First-principles data

According to DFT-PBEsol, Ba2AlBiO6 [Fm-3m, no. 225] has a lowest optical phonon at the zone centre (negative if imaginary) of 80.15 cm⁻¹. According to DFT-HSE06, CaCo2SiSb [I4mm, no. 107] ((001)-plane biaxial strain: +1.2%) has a lowest optical phonon at the zone centre (negative if imaginary) of 165.7 cm⁻¹. According to HISS, PdNi2Al [P4/mmm, no. 123] (remark: doubtful: the cell isn't fully relaxed) has a lowest optical phonon at the zone centre (negative if imaginary) of 155.5 cm⁻¹. According to HSE12, CdPt5P [P4/mmm, no. 123] has a lowest optical phonon at the zone centre (negative if imaginary) of 58.14 cm⁻¹. According to DFT (LDA), AuRhO2 [P63/mmc] has a lowest optical phonon at the zone centre (negative if imaginary) of 41.16 cm⁻¹. At the DFT-HSE06 level, Sc2HfN2 [Immm, no. 71] shows a lowest optical phonon at the zone centre (negative if imaginary) of 160.8 cm⁻¹. According to rVV10, SnGe3O4 [P1] (+2.25% biaxial strain in the (001) plane, other dimensions held) has a lowest optical phonon at the zone centre (negative if imaginary) of 83.75 cm⁻¹. At the DFT-r2SCAN level, HfNbTa2Ge2 [Cmcm, no. 63] (under 10 GPa) shows a lowest optical phonon at the zone centre (negative if imaginary) of -46.37 cm⁻¹. According to r2SCAN+D3(BJ)-ATM, Mg2SiO4 [I-42d] has a lowest optical phonon at the zone centre (negative if imaginary) of 121.9 cm⁻¹, a mean electronic relative permittivity of 2.671, a long-wavelength refractive index (mean over directions) of 1.634 and a birefringence (extraordinary less ordinary index) of -0.013. In experiments on Mg2SiO4 (forsterite, Pnma), the size of the birefringence is 0.035 (at 589 nm). In experiments on Mg2SiO4 (olivine), the refractive index is 1.651 (at 589 nm, mean index). At the DFT-PBEsol level, In3Al2P2Bi3 [R3m, no. 160] (at the lattice parameters of In3Al2P2Sb3) shows a lowest optical phonon at the zone centre (negative if imaginary) of 13.06 cm⁻¹. According to DFT-PBEsol, TiIrRhIn [I-4m2, no. 119] ((001)-plane biaxial strain: -0.5%) has a lowest optical phonon at the zone centre (negative if imaginary) of 139.2 cm⁻¹. According to DFT-HSE06, CaMg2Ag2 [I4/mmm, no. 139] has a lowest optical phonon at the zone centre (negative if imaginary) of 78.45 cm⁻¹. At the DFT-HSE06 level, In6Si5 [R-3c, no. 167] shows a lowest optical phonon at the zone centre (negative if imaginary) of 47.70 cm⁻¹. According to PET-OMAD-S (machine-learned potential), Hf3Rh6Zn2Ga [Immm, no. 71] (under 5 GPa) has a lowest optical phonon at the zone centre (negative if imaginary) of 83.68 cm⁻¹. At the DFT (LDA) level, Pb6STe5 [P-3m1, no. 164] shows a lowest optical phonon at the zone centre (negative if imaginary) of 14.76 cm⁻¹. According to optB88-vdW, NiAs-type AlAs [P63/mmc] (-1.2% biaxial strain in the (0001) plane) has a lowest optical phonon at the zone centre (negative if imaginary) of 141.2 cm⁻¹. At the DFT-PBEsol level, CdZnSSe [P3m1] (-0.8% biaxial strain in the (0001) plane) shows a lowest optical phonon at the zone centre (negative if imaginary) of 25.86 cm⁻¹. At the DFT-PBEsol level, LaSi2TaO8 [I-4] shows a lowest optical phonon at the zone centre (negative if imaginary) of 95.36 cm⁻¹, a mean electronic relative permittivity of 4.698, a long-wavelength refractive index (mean over directions) of 2.167 and a birefringence (extraordinary less ordinary index) of -0.032. At the HISS level, LaSc2NC2 [P-3m1, no. 164] shows a lowest optical phonon at the zone centre (negative if imaginary) of 95.14 cm⁻¹. At the DFT-r2SCAN level, SrMgPdGe2 [I-4m2, no. 119] (applied [100]–[001] shear of +3%) shows a lowest optical phonon at the zone centre (negative if imaginary) of 85.34 cm⁻¹. According to DFT-r2SCAN, InHCl [I4/mmm, no. 139] (under 6 GPa) has a lowest optical phonon at the zone centre (negative if imaginary) of 38.55 cm⁻¹. At the r2SCAN+D3(BJ) level, Sc3VO4Br4 [Fmm2, no. 42] (under 6 GPa) shows a lowest optical phonon at the zone centre (negative if imaginary) of 52.08 cm⁻¹. According to r2SCAN+rVV10, CdSbO2F [P21/m] has a lowest optical phonon at the zone centre (negative if imaginary) of 37.24 cm⁻¹. According to DFT-PBEsol, LaBi2O4Br [P4/mmm, no. 123] (+1.6% [100] uniaxial strain) has a lowest optical phonon at the zone centre (negative if imaginary) of 50.70 cm⁻¹, a mean electronic relative permittivity of 6.225 and a long-wavelength refractive index (mean over directions) of 2.495.